Simulation summary

amorphous InGaZnO₄ (a-InGaZnO₄), O atom (bonded to 1 Ga and 2 Zn; 3.58 Å from the defect) at interstitial H (charge -1; as a hydroxyl; nearest metals Zn at 2.4 Å, Ga at 2.5 Å, Ga at 2.7 Å, Zn at 2.9 Å and Zn at 2.9 Å) | LAK on r2SCAN geometries (remark: such values missed their lab check; a learned potential made the glass; it may ionize in a larger cell; metals trap two of the electrons, and in HSE06 such forms are almost never as stable as charge +1) | nuclear quadrupole coupling constant C_Q of ¹⁷O: 4.37 MHz